First-principles data

Q: What does r2SCAN+rVV10 give for amorphous Al76Zr24 oxynitride with 40% N (remark: a learned potential made the glass; this method failed its lab check; its conductivities tend to be low)?
A: The Allen-Feldman thermal conductivity at 300 K is 1.17 W/(m K) and the thermal diffusivity at 300 K is 0.491 mm²/s.

Q: What does r2SCAN+rVV10 give for a-GeAsTe (atomic ratio Ge:As:Te = 6:39:55) (remark: a learned potential made the glass; this method failed its lab check; its conductivities tend to be low)?
A: The Allen-Feldman thermal conductivity at 300 K is 0.130 W/(m K) and the thermal diffusivity at 300 K is 0.105 mm²/s.

Task: estimate the r2SCAN+rVV10 result for a-SiC:H (32 at.% Si, 38 at.% C and 30 at.% H, density 2.002 g/cm³) (remark: a learned potential made the glass; this method failed its lab check; its conductivities tend to be low).
Answer: Allen-Feldman thermal conductivity at 300 K 0.723 W/(m K) and thermal diffusivity at 300 K 0.416 mm²/s

Q: What does r2SCAN+rVV10 give for amorphous Si59Al41 oxynitride with 49% N (remark: a learned potential made the glass; this method failed its lab check; its conductivities tend to be low)?
A: The Allen-Feldman thermal conductivity at 300 K is 1.25 W/(m K) and the thermal diffusivity at 300 K is 0.587 mm²/s.

Task: estimate the r2SCAN+rVV10 result for a-GeSeS (atomic ratio Ge:Se:S = 11:81:8) (remark: a learned potential made the glass; this method failed its lab check; its conductivities tend to be low).
Answer: Allen-Feldman thermal conductivity at 300 K 0.125 W/(m K) and thermal diffusivity at 300 K 0.0992 mm²/s

Q: What does r2SCAN+rVV10 give for a-Si–Ca–O–N (21.9 at.% Si, 19.4 at.% Ca, 49.2 at.% O and 9.4 at.% N) (remark: a learned potential made the glass; this method failed its lab check; its conductivities tend to be low)?
A: The Allen-Feldman thermal conductivity at 300 K is 0.889 W/(m K) and the thermal diffusivity at 300 K is 0.426 mm²/s.

Q: What does r2SCAN+rVV10 give for a-GaGeSe (atomic ratio Ga:Ge:Se = 5:10:85) (remark: a learned potential made the glass; this method failed its lab check; its conductivities tend to be low)?
A: The Allen-Feldman thermal conductivity at 300 K is 0.133 W/(m K) and the thermal diffusivity at 300 K is 0.104 mm²/s.

Q: What does r2SCAN+rVV10 give for amorphous Si50Al36Ti14 oxide (remark: a learned potential made the glass; this method failed its lab check; its conductivities tend to be low)?
A: The Allen-Feldman thermal conductivity at 300 K is 1.00 W/(m K) and the thermal diffusivity at 300 K is 0.499 mm²/s.

Q: What does r2SCAN+rVV10 give for amorphous As33Se67 (remark: a learned potential made the glass; this method failed its lab check; its conductivities tend to be low)?
A: The Allen-Feldman thermal conductivity at 300 K is 0.154 W/(m K) and the thermal diffusivity at 300 K is 0.114 mm²/s.

Q: What does r2SCAN+rVV10 give for a-Sn–Ge–In–O (17.9 at.% Sn, 10.3 at.% Ge, 6.2 at.% In and 65.6 at.% O) (remark: a learned potential made the glass; this method failed its lab check; its conductivities tend to be low)?
A: The Allen-Feldman thermal conductivity at 300 K is 0.760 W/(m K) and the thermal diffusivity at 300 K is 0.311 mm²/s.

Task: estimate the r2SCAN+rVV10 result for a-Si–Zr–O–N (34 at.% Si, 1.8 at.% Zr, 49.4 at.% O and 14.8 at.% N) (remark: a learned potential made the glass; this method failed its lab check; its conductivities tend to be low).
Answer: Allen-Feldman thermal conductivity at 300 K 0.966 W/(m K) and thermal diffusivity at 300 K 0.520 mm²/s

Q: What does r2SCAN+rVV10 give for a-GeAsSe (atomic ratio Ge:As:Se = 40:17:43) (remark: a learned potential made the glass; this method failed its lab check; its conductivities tend to be low)?
A: The Allen-Feldman thermal conductivity at 300 K is 0.189 W/(m K) and the thermal diffusivity at 300 K is 0.129 mm²/s.

Q: What does r2SCAN+rVV10 give for a-Ta–Ti–Nb–O (14.9 at.% Ta, 9 at.% Ti, 6 at.% Nb and 70.1 at.% O) (remark: a learned potential made the glass; this method failed its lab check; its conductivities tend to be low)?
A: The Allen-Feldman thermal conductivity at 300 K is 0.744 W/(m K) and the thermal diffusivity at 300 K is 0.335 mm²/s.

Task: estimate the r2SCAN+rVV10 result for amorphous Si76H24 at 2.129 g/cm³ (remark: a learned potential made the glass; this method failed its lab check; its conductivities tend to be low).
Answer: Allen-Feldman thermal conductivity at 300 K 0.586 W/(m K) and thermal diffusivity at 300 K 0.341 mm²/s

Task: estimate the r2SCAN+rVV10 result for a-Ti–Si–Hf–O (13 at.% Ti, 12.3 at.% Si, 8 at.% Hf and 66.7 at.% O) (remark: a learned potential made the glass; this method failed its lab check; its conductivities tend to be low).
Answer: Allen-Feldman thermal conductivity at 300 K 0.811 W/(m K) and thermal diffusivity at 300 K 0.360 mm²/s

Q: What does r2SCAN+rVV10 give for a-Zr–Si–Sr–O (26.1 at.% Zr, 5.2 at.% Si, 3.1 at.% Sr and 65.6 at.% O) (remark: a learned potential made the glass; this method failed its lab check; its conductivities tend to be low)?
A: The Allen-Feldman thermal conductivity at 300 K is 0.922 W/(m K) and the thermal diffusivity at 300 K is 0.386 mm²/s.

Task: estimate the r2SCAN+rVV10 result for a-Si–Y–O (30.2 at.% Si, 3.7 at.% Y and 66 at.% O) (remark: a learned potential made the glass; the cells have voids; this method failed its lab check; its conductivities tend to be low).
Answer: Allen-Feldman thermal conductivity at 300 K 0.853 W/(m K) and thermal diffusivity at 300 K 0.492 mm²/s

Q: What does r2SCAN+rVV10 give for a-Al–Hf–Si–O (14.7 at.% Al, 12.2 at.% Hf, 8.9 at.% Si and 64.2 at.% O) (remark: a learned potential made the glass; this method failed its lab check; its conductivities tend to be low)?
A: The Allen-Feldman thermal conductivity at 300 K is 0.792 W/(m K) and the thermal diffusivity at 300 K is 0.348 mm²/s.

Task: estimate the r2SCAN+rVV10 result for a-Ge–Ti–O (29.7 at.% Ge, 3.7 at.% Ti and 66.7 at.% O) (remark: a learned potential made the glass; this method failed its lab check; its conductivities tend to be low).
Answer: Allen-Feldman thermal conductivity at 300 K 0.584 W/(m K) and thermal diffusivity at 300 K 0.314 mm²/s

Task: estimate the r2SCAN+rVV10 result for a-Hf–Y–Zr–Mg–O (21.1 at.% Hf, 5.6 at.% Y, 5.6 at.% Zr, 2.8 at.% Mg and 64.8 at.% O) (remark: a learned potential made the glass; this method failed its lab check; its conductivities tend to be low).
Answer: Allen-Feldman thermal conductivity at 300 K 0.875 W/(m K) and thermal diffusivity at 300 K 0.343 mm²/s

Q: What does r2SCAN+rVV10 give for a-Ta–Zr–La–O (13.8 at.% Ta, 11.3 at.% Zr, 7.1 at.% La and 67.8 at.% O) (remark: a learned potential made the glass; this method failed its lab check; its conductivities tend to be low)?
A: The Allen-Feldman thermal conductivity at 300 K is 0.803 W/(m K) and the thermal diffusivity at 300 K is 0.341 mm²/s.

Q: What does r2SCAN+rVV10 give for amorphous Si67Zr18Al15 oxide (remark: a learned potential made the glass; this method failed its lab check; its conductivities tend to be low)?
A: The Allen-Feldman thermal conductivity at 300 K is 0.801 W/(m K) and the thermal diffusivity at 300 K is 0.441 mm²/s.

Q: What does r2SCAN+rVV10 give for a-Hf–Zr–Si–O (20 at.% Hf, 9.3 at.% Zr, 4 at.% Si and 66.7 at.% O) (remark: a learned potential made the glass; this method failed its lab check; its conductivities tend to be low)?
A: The Allen-Feldman thermal conductivity at 300 K is 0.841 W/(m K) and the thermal diffusivity at 300 K is 0.336 mm²/s.

Task: estimate the r2SCAN+rVV10 result for amorphous Sb14Ge12Ga8Te66 (remark: a learned potential made the glass; this method failed its lab check; its conductivities tend to be low).
Answer: Allen-Feldman thermal conductivity at 300 K 0.144 W/(m K) and thermal diffusivity at 300 K 0.122 mm²/s

Q: What does r2SCAN+rVV10 give for amorphous Si92Zr8 oxynitride with 84% N (remark: a learned potential made the glass; this method failed its lab check; its conductivities tend to be low)?
A: The Allen-Feldman thermal conductivity at 300 K is 1.23 W/(m K) and the thermal diffusivity at 300 K is 0.604 mm²/s.

Q: What does r2SCAN+rVV10 give for amorphous Si76H18C6 at 2.363 g/cm³ (remark: a learned potential made the glass; the alloy has partly unmixed; this method failed its lab check; its conductivities tend to be low)?
A: The Allen-Feldman thermal conductivity at 300 K is 0.646 W/(m K) and the thermal diffusivity at 300 K is 0.352 mm²/s.

Task: estimate the r2SCAN+rVV10 result for amorphous Si46Sn15Te39 (remark: a learned potential made the glass; this method failed its lab check; its conductivities tend to be low).
Answer: Allen-Feldman thermal conductivity at 300 K 0.160 W/(m K) and thermal diffusivity at 300 K 0.126 mm²/s

Q: What does r2SCAN+rVV10 give for a-Al–Mg–Sr–O (33.3 at.% Al, 5.8 at.% Mg, 2.5 at.% Sr and 58.3 at.% O) (remark: a learned potential made the glass; this method failed its lab check; its conductivities tend to be low)?
A: The Allen-Feldman thermal conductivity at 300 K is 1.36 W/(m K) and the thermal diffusivity at 300 K is 0.565 mm²/s.

Task: estimate the r2SCAN+rVV10 result for a-Hf–Si–Ta–O (20.7 at.% Hf, 8.9 at.% Si, 3.3 at.% Ta and 67.2 at.% O) (remark: a learned potential made the glass; this method failed its lab check; its conductivities tend to be low).
Answer: Allen-Feldman thermal conductivity at 300 K 0.655 W/(m K) and thermal diffusivity at 300 K 0.290 mm²/s

Q: What does r2SCAN+rVV10 give for a-BCN (atomic ratio B:C:N = 26:65:9, density 2.812 g/cm³) (remark: a learned potential made the glass; this method failed its lab check; its conductivities tend to be low)?
A: The Allen-Feldman thermal conductivity at 300 K is 2.05 W/(m K) and the thermal diffusivity at 300 K is 0.921 mm²/s.

Q: What does r2SCAN+rVV10 give for a-SiN0.075 (density 2.479 g/cm³) (remark: a learned potential made the glass; this method failed its lab check; its conductivities tend to be low)?
A: The Allen-Feldman thermal conductivity at 300 K is 0.780 W/(m K) and the thermal diffusivity at 300 K is 0.438 mm²/s.

Task: estimate the r2SCAN+rVV10 result for a-Zn–Sn–Ga–O (16.7 at.% Zn, 13 at.% Sn, 11 at.% Ga and 59.3 at.% O) (remark: a learned potential made the glass; this method failed its lab check; its conductivities tend to be low).
Answer: Allen-Feldman thermal conductivity at 300 K 0.783 W/(m K) and thermal diffusivity at 300 K 0.303 mm²/s